Sn₂Pb₂SrBa (P2/m) by HSE06 with spin-orbit coupling -> bandgap calculated using HSE06 with SOC 0.00 eV, signed inversion gap at the HSE06 level (positive if normal, negative if inverted) -1.77 eV
Sr2AgHgSnBi (P3m1) by HSE06 with spin-orbit coupling -> bandgap calculated using HSE06 with SOC 0.00 eV
Sn₂Pb₂Ba₃Ge₂ (P1̄) by HSE06 with spin-orbit coupling -> bandgap calculated using HSE06 with SOC 0.08 eV, signed inversion gap at the HSE06 level (positive if normal, negative if inverted) -2.06 eV
GaZnAsPo (R3m) by HSE06 with spin-orbit coupling -> bandgap calculated using HSE06 with SOC 0.00 eV
BiPb₂TlSe₄ (P4/mmm) by HSE06 with spin-orbit coupling -> bandgap calculated using HSE06 with SOC 0.00 eV
IrTiAs (Pnma) by HSE06 with spin-orbit coupling -> bandgap calculated using HSE06 with SOC 0.00 eV, signed inversion gap at the HSE06 level (positive if normal, negative if inverted) -0.52 eV
GaGe₂Sb (R3m) by HSE06 with spin-orbit coupling -> bandgap calculated using HSE06 with SOC 0.00 eV, signed inversion gap at the HSE06 level (positive if normal, negative if inverted) -0.01 eV
AgHg2FeTe4 (I-42m), spins: c by HSE06 with spin-orbit coupling, spins along c -> bandgap calculated using HSE06 with SOC 0.59 eV
Bi₃GaCs₆ (P2₁/m) by HSE06 with spin-orbit coupling -> bandgap calculated using HSE06 with SOC 0.43 eV, signed inversion gap at the HSE06 level (positive if normal, negative if inverted) 0.49 eV
Ge₂Sb₄Se₃ (P3̄m1) by HSE06 with spin-orbit coupling -> bandgap calculated using HSE06 with SOC 0.23 eV, signed inversion gap at the HSE06 level (positive if normal, negative if inverted) -0.36 eV
Sn₄GaSb (P6₃mc) by HSE06 with spin-orbit coupling -> bandgap calculated using HSE06 with SOC 0.00 eV, signed inversion gap at the HSE06 level (positive if normal, negative if inverted) -0.07 eV